First-principles data

compound; space group; case; method; remark; result
gaseous SnH2(CF3); -; name: dihydrido(trifluoromethyl)tin; binary-encounter-Bethe (BEB) theory on G0W0 levels//ωB97X-D3(BJ); not checked against measurements; "70 eV total electron ionisation (EI) cross-section 9.40 Å²; 100 eV total electron ionisation (EI) cross-section 9.47 Å²; 200 eV total electron ionisation (EI) cross-section 8.01 Å²; 500 eV total electron ionisation (EI) cross-section 5.00 Å²; 1000 eV total electron ionisation (EI) cross-section 3.11 Å²"
c-Ge (Fd-3m) at a substitutional Pb doping level of 3.4×10²⁰ cm⁻³ (atomic fraction 0.781%); -; neutral dopants in a periodic supercell, undoped r2SCAN lattice parameters, without SOC, CBM taken at L; TASK on r2SCAN geometries; not checked against measurements; "conduction-band velocity normalised to the undoped value, after correction for supercell folding, at the energy to which one electron per dopant would fill the band 1; unfolded conduction band (CB) weight at the Fermi level for an electron density equal to the dopant density 99 %; Pb-projected weight of the conduction band at the EF expected for one electron per dopant 0.6 %; projected weight of the undoped conduction band on the atom to be replaced, at the level one electron per dopant would reach 0.8 %"
dissociation of adsorbed CH₃CH₂I into adsorbed C₂H₅ and I on PF₃-precovered Rh(111) (3.0 PF₃ per nm²); -; supercell area of 1.01 nm²; optB88-vdW//rev-vdW-DF2; "the same calculation in rev-vdW-DF2 missed its lab check on clean surfaces' barriers; any barrier to entering the layer is left out"; TS energy vs. gas-phase reactant -0.86 eV
breakdown of CCH₂CHCCCHCHC already adsorbed on iridium (100) into CCH₂CHCC* and CHCHC*; -; -; rev-vdW-DF2; this method missed its lab check; forward barrier Ea,fwd, referenced to the adsorbed reactant 1.76 eV
aqueous reaction with reactants HOCl and Si(SiH₃)₄ and products HCl and Si(SiH₃)₃(OSiH₃); -; undissociated solutes at 1 mol L⁻¹ in pure water, no explicit solvent molecules; PBE0-D3(BJ)/SMD//B3LYP-D4; checked against only a few measurements; Gibbs free energy of reaction at 25 °C -355.1 kJ/mol
otherwise H-passivated (110) surface of Si; -; "band of the Si-Si stretch of SiH3 bonded to Si (mixed with the motion of the slab's own bonds; one mode per cell) at the reacting site after the step SiH3CH3(g) → SiH3* + CH3* (at two bonded surface atoms (bare Si and bare Si)), 1.3 nm² surface cell"; r2SCAN+rVV10; "the product may have lower forms; less sure, as it couples to atoms that were held"; portion of the band attributable to the stated motion 67 %
structural model 3 of the Si(001)/SiO₂ interface; -; Si dangling bond (backed by three Si, a centre of the Pb family) near the interface, 0.9 Å into the Si from interface 1, total charge 0, reaction: Si-H + HF → Si-F + H2; r2SCAN+rVV10; "one path at one site in one model; the products have a lower arrangement; not checked against measurements"; "reverse barrier 1.95 eV; energy difference between final and initial states, E_f − Ei -0.41 eV"
fluorinated anatase TiO₂(101) bearing F at 5.2 terminal and 5.2 bridging sites per nm²; -; O atom (bonded to C, and to Ti of the surface) of intact adsorbed acetylacetone (enol), surface concentration Γ = 0.86 nm⁻²; HSE06 ΔSCF on r2SCAN+rVV10 geometries; "its lab check passed, but had no case like this; a bond of the surface opens"; "O 1s binding energy (referenced to the vacuum level of the adsorbate-free surface, calibrated to one measured line) 538.68 eV; O 1s chemical shift referenced to the substrate's own O 1s line 1.14 eV"
amorphous SiO2 with 4.1 OH per nm²; -; "band of the symmetric C-H stretch of CH3 bonded to C (mixed with the antisymmetric C-H stretch of CH2 bonded to C and N; one mode per cell) at the reacting site after the step (O)2Hf(NEtMe)2* + H2O → (O)2Hf(NEtMe)(OH)* + HNEtMe (earlier: Hf(NEtMe)4 binds at O-H and loses NEtMe as HNEtMe, then the grafted group loses NEtMe as HNEtMe to another O-H), 1.5 nm² cell"; rev-vdW-DF2; "not checked against measurements; one small patch, and a learned potential made the glass; the product may have lower forms"; IR intensity per cell with the field normal to the surface 16 km/mol
amorphous In-Zn-O with In:Zn = 5:1; -; "O atom (of a hydroxyl; neighbours Zn at 2.18 Å (which has 5 O), In at 2.27 Å (6 O), In at 2.37 Å (6 O); H at 0.970 Å; 0.97 Å from the defect) at interstitial H (charge -1; as a hydroxyl; nearest metals In at 2.4 Å, Zn at 2.5 Å, In at 2.7 Å, In at 2.9 Å and In at 2.9 Å)"; HSE06 on r2SCAN geometries; "such values missed their lab check; a learned potential made the glass; it may ionize in a larger cell; metals trap two of the electrons, and in HSE06 such forms are almost never as stable as charge +1"; "¹⁷O quadrupolar coupling constant C_Q -6.28 MHz; asymmetry parameter η of the electric field gradient tensor 0.46"
a-InGaZnO (In:Ga:Zn = 1:4:1); -; 48 Ga atoms, sample 3, generated by quenching, no defect introduced; r2SCAN with semicore states; "such values missed their lab check; a learned potential made the glass"; "mean absolute C_Q(⁷¹Ga) (all sites) 17.3 MHz; mean gallium-71 quadrupolar coupling magnitude C_Q for the 31 atoms with 4 oxygen nearest neighbours 18.3 MHz; mean gallium-71 quadrupolar coupling magnitude C_Q for the 16 atoms with 5 oxygen nearest neighbours 15.8 MHz"
zinc-blende GeSi; F-43m, #216; Co_Ge defect, ordered model, charge q = 0, spin moment 1 μB per defect, n_def = 1×10²⁰ cm⁻³; HSE06 (partly with r2SCAN force constants) + T-matrix and Boltzmann transport; "the same calculation in r2SCAN missed its lab check; leaves out scattering by the defect's spin or reorientation; rough, as its electronic state depends on the k-points; the real, disordered material conducts heat much less well"; "avg. phonon-defect scattering rate (ΔIFC only, f = 0.5 THz) 0.29 ns⁻¹; avg. phonon-defect scattering rate (ΔIFC only, f = 1 THz) 8.1 ns⁻¹; avg. phonon-defect scattering rate (ΔIFC only, f = 1.5 THz) 180 ns⁻¹; avg. phonon-defect scattering rate (ΔIFC only, f = 2 THz) 180 ns⁻¹; avg. phonon-defect scattering rate (ΔIFC only, f = 3 THz) 76 ns⁻¹; avg. phonon-defect scattering rate (ΔIFC only, f = 4 THz) 70 ns⁻¹"